The mean spectrum of 8 random O atoms in a-InGaZnO₄ obtained at a quenching rate of 270 K ps⁻¹ (melt-quench model no. 8, without defects, 1 eV smearing, energy calibration from the experimental ZnO peak position) was studied in r²SCAN with half a core hole (remark: such values missed their lab check; a learned potential made the glass), where its E_onset (O K-edge, σ = 0.25 Mb) equals 531.61 eV, its absorption-weighted mean photon energy ⟨E⟩ at the O K edge from 528 to 548 eV equals 538.54 eV, its E_peak (O K-edge XAS, peak 1 of 2) equals 534.4 eV and its absorption peak position E_peak at the O K edge (peak 2 of 2) equals 537.8 eV.